Computed values

## Ru in P6_3/mmc, no. 194, adsorbed P* on the (0001) facet, one P atom for each 8.1 Å of step, square-microfaceted close-packed A step, on a non-reconstructed (01-19) vicinal face whose terraces average 10.5 Å across and are bounded alternately by A and B steps
RPBE on rescaled PBEsol geometries results
remark: the same calculation in r2SCAN+rVV10 missed its lab check
energy gain on moving from the preferred terrace site to the preferred step site (positive if more stable at the step): 0.66 eV
shift in step-edge energy per unit length for terrace-to-step transfer of phosphorus: -81 meV/Å
log10 enrichment factor of the preferred step site over the preferred terrace site from dilute-limit Boltzmann statistics at 25 °C: 11.2
log10 enrichment factor of the preferred step site over the preferred terrace site from dilute-limit Boltzmann statistics at 200 °C: 7.1
log10 enrichment factor of the preferred step site over the preferred terrace site from dilute-limit Boltzmann statistics at 400 °C: 5.0

## anatase-type TiO2 with 4 substitutional P and 1 vacancy, all on the Ti sublattice, per 12-formula-unit cell, energetically most favorable arrangement found, stress-free cell (P1), referred to ideal anatase axes with a ≤ b, mechanically clamped single-domain response at 0 K
DFT-PBEsol results
remark: the same calculation in r2SCAN+rVV10 missed its lab check; the anatase cell is partly reconstructed
min. principal dielectric constant (static): 16.2
intermediate principal static relative permittivity: 19.8
static relative permittivity εr (maximum principal value): 29.2

## a 2-atom Ag cluster on α-cristobalite SiO2(101) with 2.4 OSiMe3 and 2.4 OH per nm², lowest form found, unreacted with the surface
r2SCAN+rVV10 results
remark: this method missed its lab check; may include a change of the surface itself; an atom lies within the surface; the flat form isn't level
E/atom above the bulk metal: 1.74 eV
binding energy per atom relative to free atoms (positive = bound): 1.43 eV

## Cu on Ga's site near the interface of amorphous Al2O3 on amorphous InGaZnO4, 0.5 Å into the amorphous InGaZnO4 from interface 2, at a site bonded to 5 O
HISS results
remark: one site in one model; shallow levels aren't counted
stable charge state at the a-InGaZnO4 VBM: 0.00 e
equilibrium charge state at EF = EC in a-InGaZnO4: -1 e

## Al1 Sc1 in Pm-3m, no. 221, free-standing (100) slab, 2.87 nm thick,, 17-layer slab, Al-terminated on both sides
RPBE on rescaled r2SCAN geometries results
remark: this method missed its lab check on elements' work functions
WF: 3.74 eV

## O1 Zn1 in P6_3mc, no. 186, Sn_Zn at an a-type edge threading dislocation, Burgers vector 1/3⟨11-20⟩, line along [0001], glide plane (1-100), core structure: 8 ring, one defect per 10.4 Å of line
DFT (r2SCAN) results
remark: this method missed its lab check in Si
defect–dislocation binding energy at EF = EV + 0.18 eV, positive for attraction: 1.10 eV
defect–dislocation binding energy at EF = EV + 1.19 eV, positive for attraction: 1.22 eV

## Si-alloyed BaZrO3 perovskite with 1 Si on the Zr sublattice per 8 formula units, stress-free cell, P1, pseudocubic setting with a ≤ b ≤ c
DFT (LDA) results
remark: not checked against measurements
lattice constant a: 4.099 angstrom
b lattice parameter: 4.099 angstrom
unit cell parameter c: 4.099 angstrom
formula-unit volume: 68.87 Å^3
mean metal–anion–metal bridging angle between octahedra: 172.0 deg
max(abs(α − 90°), abs(β − 90°), abs(γ − 90°)): 0.1 deg

## Ga-Zn-O in the amorphous phase (Ga:Zn at. ratio 2:1), Ga atom (bonded to 4 O at 1.81 to 1.95 Å), defect-free, melt-quenched sample 6
HSE06 on r2SCAN geometries results
remark: such values missed their lab check; a learned potential made the glass
NQCC C_Q for Ga-71: 23.7 MHz

## gas-phase proton-transfer reaction Ta(OH)2I3 + H2O → Ta(OH)3I2 + HI
ωB97M-V//ωB97X-D3(BJ) results
remark: this method missed its lab check on transition metals' reaction enthalpies
molar reaction enthalpy ΔrH at T = 298 K: -18.9 kJ mol⁻¹
Gibbs free energy of the products relative to the reactants at 100 °C and 1 bar: -22.9 kJ mol⁻¹
Gibbs free energy of the products relative to the reactants at 200 °C and 1 bar: -24.5 kJ mol⁻¹
Gibbs free energy of the products relative to the reactants at 300 °C and 1 bar: -26.3 kJ mol⁻¹
Gibbs free energy of the products relative to the reactants at 400 °C and 1 bar: -28.3 kJ mol⁻¹

## the aqueous cleavage of the Si-O bond of Si(OH)F2-OSi(OH)3 (a cluster model of SiO2) by HO2⁻ (keeping its O-O bond), 3 further explicit waters, etchant at 1 mol/L, associative path
r2SCAN-D4/SMD//B3LYP-D4 results
remark: this method missed its lab check
Gibbs free energy of the reactant complex relative to the separated reactants at 25 °C: -52.5 kJ mol⁻¹
Gibbs energy of activation for TS1 measured from the separated reactants (Si-O formation and H transfer, 25 °C): -21.6 kJ mol⁻¹
free energy of intermediate 1 (adduct) at 25 °C with respect to the separated reactants: -48.2 kJ mol⁻¹
relative free energy of TS2 at 25 °C (Si-O bond formation, separated reactants taken as zero): -5.4 kJ mol⁻¹
Gibbs free energy of the second intermediate (adduct) relative to the separated reactants at 25 °C: -15.0 kJ mol⁻¹
Gibbs free energy of TS3 (3 H transfers) relative to the separated reactants at 25 °C: 2.5 kJ mol⁻¹

## m-HfO2, strontium–tantalum defect pair (SrHf–TaHf), charge 0, spin 1/2, about C1 symmetry, nucleus: Ta with 7 O at 1.86 to 2.23 Å, part of the defect, 3.87 Å from the atom with the most spin
hybrid DFT (HSE06) results
remark: transition-metal guests' couplings missed their lab check; the isotropic part lacks core polarization; in a test radical the isotropic part was over 25% off the all-electron value
¹⁸¹Ta anisotropic hyperfine parameter b (A∥ = a + 2b): 0.11 MHz

## second transition state in the aqueous cleavage of the In-O bond of In(OH)2(H2O)-OZn(OH)(H2O)2 (a cluster model of an oxide of In, Ga, Zn or Sn, such as IGZO or ITO) by HF, 3 further explicit waters, etchant at 1 mol/L, a path on which the metal first binds the new group; at this point: In-O breaks
ωB97M-V/SMD//B3LYP-D4 results
Wiberg bond order (WBO) of the indium–oxygen bond to the leaving group: 0.09
intrinsic atomic orbital (IAO) charge on the In center: 1.57 e
IAO charge on the leaving O: -1.05 e

## In-Zn-O in the amorphous phase (In:Zn at. ratio 1:5), 9 O atoms (those within 4 Å of the defect) at interstitial H (charge -1; as H on metal; nearest metals Zn at 1.6 Å, In at 1.9 Å, Zn at 2.2 Å, Zn at 3.1 Å and In at 3.2 Å)
DFT (r2SCAN) results
remark: not checked against measurements; a learned potential made the glass; usually not the lowest form at this charge; includes a lasting rearrangement of the glass; without the cell's charged background, about 0.2 eV higher per unit of positive charge
mean O 1s ΔBE (initial state, same atoms, defective minus defect-free): 0.05 eV

## dissociation of adsorbed Rh(cyclo[C(CHCH3)CHCHCHCH]) into Rh* and cyclo[C(CHCH3)CHCHCHCH]* on Rh(100)
optB88-vdW//rev-vdW-DF2 results
remark: the same calculation in rev-vdW-DF2 missed its lab check; an adsorbate's ring lies on the surface, and has nearly left its metal; DFT didn't follow the whole path
intrinsic activation energy of the surface step, from the adsorbed reactant: 0.61 eV

## diffusion of the pair of substitutional B and a vacancy on Si sites along the (113) twin boundary in C54 TiSi2, cell setting with a < b < c
DFT-PBEsol results
remark: not checked against measurements
energy barrier to migration along [1-10]: 1.45 eV
Em in the plane, perpendicular to [1-10]: 1.45 eV
excess migration barrier over bulk for the easiest direction: 0.48 eV
migration barrier in the easiest direction minus the bulk's, plus the segregation energy: -2.45 eV

## an extra Ag atom in amorphous Si2N2O, charge +1, mean over cells
RPA on r2SCAN's orbitals results
remark: not checked against measurements; a learned potential made the glass; the guest binds to a flaw of the glass in some cells; from 1 of 3 cells
change from r2SCAN in the barrier to migrate 10 Å from the lowest site: 0.03 eV

## In-Ga-O in the amorphous phase (In:Ga at. ratio 1:5), Ga atom (bonded to 4 O; 2.66 Å from the defect) at an O vacancy holding one H (charge +1; as H on metal; the missing O was bonded to 4 Ga; nearest metals Ga at 1.9 Å, Ga at 2.1 Å, Ga at 2.5 Å, Ga at 2.7 Å and Ga at 3.0 Å)
DFT (r2SCAN) results
remark: not checked against measurements; a learned potential made the glass; the structure isn't a minimum in HSE06; includes a lasting rearrangement of the glass; without the cell's charged background, about 0.2 eV higher per unit of positive charge; with the core hole its sign may differ
initial-state chemical shift of the Ga 1s binding energy from its mean in the defect-free film: -0.21 eV
Ga 1s binding energy shift without final-state effects, relative to the same atom in the absence of the defect: -0.17 eV

## unsupported GaN(110) film (NaCl structure, Fm-3m, 10 cation layers), 2×2 in-plane cell, uptake of 3 H2O per face per 50 Å²
r2SCAN+rVV10 results
remark: not checked against measurements; the film's outer layers changed phase
average M–NH2 bond length for surface NH2 coordinated to 2 cations: 1.98 angstrom
⟨q_Bader⟩ of μ_2-NH2 at the surface: -0.51 e
average metal–oxygen bond distance for surface O bonded to 2 cations: 1.81 angstrom
mean QTAIM charge of surface O with 2 nearest-neighbour cations: -1.29 e
average metal–oxygen bond distance for surface O bonded to 4 cations: 2.01 angstrom
mean QTAIM charge of surface O with 4 nearest-neighbour cations: -1.32 e

## bare Ag(111) surface, ordered monolayer of C6H6O (R-OH → RO* + ½ H2, R = phenyl), molecular coverage 3.97 nm⁻², 2 per periodic cell
rev-vdW-DF2 results
remark: this kind of calculation missed its lab check; such changes were mostly too negative
work function shift ΔΦ on coating: -0.08 eV

## Al(CH3)2F adsorbed on RuAl(110) exposing both Al and Ru atoms
rev-vdW-DF2 results
remark: some starts fell apart, so it may be short-lived
shortest adsorbate-to-substrate Al–Ru bond distance: 2.51 angstrom
minimum Al(ads)-Al(surf) bond distance: 2.74 angstrom
shortest adsorbate-to-substrate C–Ru bond distance: 2.32 angstrom
shortest adsorbate-to-substrate F–Al bond distance: 1.97 angstrom
longest Al-C bond length in the adsorbate: 2.17 angstrom
adsorbate Al–F bond length: 1.83 angstrom

## a-InGaZnO (In:Ga:Zn = 10:1:1), O atom (of a hydroxyl; neighbours In at 2.12 Å (which has 5 O), Zn at 2.17 Å (4 O), In at 2.35 Å (6 O); H at 0.987 Å; 0.99 Å from the defect) at interstitial H (charge -1; as a hydroxyl; nearest metals In at 2.3 Å, Zn at 2.4 Å, In at 2.5 Å, In at 2.7 Å and In at 2.9 Å)
LAK on r2SCAN geometries results
remark: such values missed their lab check; a learned potential made the glass; it may ionize in a larger cell; metals trap two of the electrons, and in HSE06 such forms are almost never as stable as charge +1; includes a lasting rearrangement of the glass
¹⁷O quadrupolar coupling constant C_Q: -4.43 MHz
EFG asymmetry parameter η: 0.25

## (0001) surface of β-Si3N4 terminated by F (6.0 nm⁻²) and NH (6.0 nm⁻²), etch step (*N)SiF3 + COF2(g) → *N(COF) + SiF4(g) (COF2 breaking the last Si-N back bond; once the site has reacted with 2 HF), 1.50 nm² slab model
r2SCAN+rVV10 results
remark: this method missed its lab check on barriers
activation barrier relative to the adsorbed reactants: 2.54 eV
saddle-point energy relative to the separated-reactant asymptote: 2.12 eV
reverse activation energy relative to the adsorbed products: 3.36 eV
max(E_later − E_earlier) over all pairs of states on the reaction pathway, desorption included: 2.54 eV

## In-Zn-O in the amorphous phase (In:Zn at. ratio 1:3), O atom (neighbours Zn at 2.02 Å (which has 4 O), Zn at 2.03 Å (4 O), In at 2.20 Å (5 O), In at 2.24 Å (6 O)), quenched sample no. 6, free of defects, convolved with a 1 eV broadening function, energies calibrated on the observed peak of ZnO
LAK with a full core hole on r2SCAN geometries results
remark: not checked against measurements; a learned potential made the glass
O K-edge σ_abs at peak 1 of 4: 0.97 Mb
cross section at the 2nd of 4 maxima in the O K-edge NEXAFS: 0.78 Mb
σ_peak (O K-edge XAS, peak 3 of 4): 0.70 Mb
O K-edge XAS peak cross-section (peak 4 of 4): 0.42 Mb

## aqueous cleavage of the Si-Ge bond of SiH-Ge at a corner of a ten-atom cage cut from silicon and capped with H, as on a (111) face, with Si elsewhere (a cluster model of SiGe) by F⁻, with 3 extra explicit water molecules and 1 M etchant, via an associative route
r2SCAN-D4/SMD//B3LYP-D4 results
remark: this method missed its lab check; ωB97M-V's barriers for Ge and SiGe are far above those from measured etch rates
Gibbs energy of activation at 25 °C taken as the largest increase from the reactants or any preceding minimum: 88.6 kJ mol⁻¹
log10 of the per-bond transition state theory rate in s⁻¹ at 25 °C in 1 M etchant: -2.7

## Al on Se's site in free-standing monolayer InSe
r2SCAN+rVV10 results
thermodynamically stable charge state with the Fermi level at mid-gap: 0.00 e

## zero-bias MIM junction of FE Hf0.5Zr0.5O2(001) (Pca2_1) with Mo(110) on both sides, 8 cation planes thick, ordered alloy, bcc Mo strained to fit the film, abrupt single-domain model, polarization counted from cubic fluorite, with Zn in place of all the outermost cations and 1 O removed for each outermost cation at its top interface, at the bottom electrode
PBEsol with a finer k-mesh on r2SCAN+rVV10 geometries results
remark: the same calculation in r2SCAN+rVV10 missed its lab check; includes any change in the interface's bonding
change in electron barrier height on polarisation reversal (pointing away from the electrode minus towards it): 0.26 eV

## amorphous GeSe2, reaction Ge-Se + HBr → Ge-Br + H-Se of one molecule with one Ge-Se bond, at one 2.36 Å bond picked as typical, with the attacked Ge bonded to 4 Se, and the leaving Se to 2 Ge at an angle of 102° to the bond, in the product
r2SCAN+rVV10 results
remark: a learned potential made the glass
distance between the attacked Ge and the leaving Se: 3.11 angstrom
interatomic distance from the attacked Ge center to the Br of the reacting molecule: 2.34 angstrom
distance between the attacking molecule's bromine and the transferring hydrogen: 4.67 angstrom
interatomic distance between the departing Se and the migrating H: 1.48 angstrom

## Ga-Zn-O in the amorphous phase (Ga:Zn at. ratio 5:1), O atom (bonded to 3 Ga; 3.81 Å from the defect) at interstitial H (charge -1; as H on metal; nearest metals Ga at 1.7 Å, Ga at 1.9 Å, Ga at 2.7 Å, Ga at 3.3 Å and Ga at 3.4 Å)
DFT (r2SCAN) results
remark: such values missed their lab check; a learned potential made the glass; usually not the lowest form at this charge
¹⁷O quadrupolar coupling constant C_Q: 5.74 MHz
EFG asymmetry parameter η: 0.67

## HfZrO4 in Pc, Mg on Hf's site next to interstitial H, polar orthorhombic phase, Hf and Zr in alternate (001) planes, charge 0, spin 1/2, about C1 symmetry, nucleus: Hf with 7 O at 2.02 to 2.27 Å, 2.27 Å from the atom with the most spin
hybrid DFT (HSE06) results
remark: this charge is never the stable one; the isotropic part lacks core polarization
A_iso(¹⁷⁷Hf): -15.0 MHz
¹⁷⁷Hf anisotropic hyperfine parameter b (A∥ = a + 2b): -0.62 MHz

## amorphous In-Zn oxide (In:Zn = 1:1), O atom (bonded to 2 In and 2 Zn; 3.44 Å from the defect) at interstitial H (charge +1; as a hydroxyl; nearest metals Zn at 2.5 Å, Zn at 2.5 Å, Zn at 2.5 Å, In at 2.7 Å and In at 2.8 Å)
HSE06 on r2SCAN geometries results
remark: such values missed their lab check; a learned potential made the glass; includes a lasting rearrangement of the glass
¹⁷O quadrupolar coupling constant C_Q: 2.19 MHz

## Ga-Zn-O in the amorphous phase (Ga:Zn at. ratio 1:2), O atom (neighbours Ga at 1.89 Å (which has 4 O), Ga at 1.90 Å (5 O), Zn at 2.01 Å (4 O), Zn at 2.45 Å (5 O)), quenched sample no. 1, free of defects, convolved with a 1 eV broadening function, energies calibrated on the observed peak of ZnO
r2SCAN with half a core hole results
remark: such values missed their lab check; a learned potential made the glass
O K-edge XANES onset energy at σ = 0.25 Mb: 532.45 eV
O K-edge XAS intensity-weighted average energy (IWAE, 528–548 eV): 539.14 eV
O K-edge NEXAFS peak position (1st of 3): 534.9 eV
hν at the 2nd of 3 O K-edge absorption maxima: 540.4 eV
O K-edge photoabsorption peak location (no. 3 of 3): 544.8 eV

## In-Ga-O in the amorphous phase (In:Ga at. ratio 3:1), In atom (bonded to 6 O at 2.10 to 2.32 Å), defect-free, melt-quenched sample 6
DFT (r2SCAN) results
remark: such values missed their lab check, which had only other elements; a learned potential made the glass
indium-115 quadrupolar coupling C_Q: 229 MHz
EFG asymmetry parameter η: 0.55